Calculated properties

When MgCd2STe2 (space group I-4m2) is calculated with GGA-PBEsol, the effective mass of electrons is 0.12 m0.
When AuCrO2 (space group Cmcm) is calculated with HSE, the effective mass of electrons is 0.77 m0.
We ran GGA-PBEsol on MgZn4S4Se (space group R3m) and found that its effective mass of electrons is 0.17 m0.
When MgHgSn$_{2}$P$_{4}$ (space group No. 82) is calculated with MGGAC, the effective mass of electrons is 0.14 m0.
When SnPbScI$_{7}$ (space group No. 8) is calculated with r²SCAN (remark: doubtful), the effective mass of electrons is 1.23 m0.
We ran r²SCAN on Mg4Zn2S3Se3 (space group P3m1) and found that its effective mass of electrons is 0.22 m0.
We ran HSE on RbY$_{2}$TlS$_{4}$ (space group No. 187) (remark: doubtful) and found that its effective mass of electrons is 1.69 m0.
When CaBeZnTe$_{3}$ (space group No. 156) is calculated with DFT-LDA, the effective mass of electrons is 0.13 m0.
We ran GLLB-SC on Zn$_{4}$STe$_{3}$ (space group No. 156) and found that its effective mass of electrons is 0.15 m0.
When K$_{2}$Li$_{2}$TiSe$_{4}$ (space group No. 21) is calculated with HSE (remark: doubtful), the effective mass of electrons is 1.49 m0.
When BeZn2SeTe2 (space group P3m1) is calculated with PBEsol+D3, the effective mass of electrons is 0.13 m0.
When Sr$_{3}$Ti$_{2}$SnO$_{9}$ (space group No. 164) is calculated with DFT-LDA, the effective mass of electrons is 1.16 m0.
We ran r2SCAN+D3(BJ) on Cd$_{2}$AsI (space group No. 122) and found that its effective mass of electrons is 0.11 m0.
When Ca4MgZnP2As2 (space group Cm) is calculated with optB88-vdW, the effective mass of electrons is 0.34 m0.
When SrCaSe4 (space group P2/c) is calculated with SCAN+rVV10, the effective mass of electrons is 0.49 m0.
When Na$_{2}$PtS$_{2}$ (space group No. 71) is calculated with mBJ (remark: doubtful), the effective mass of electrons is 0.55 m0.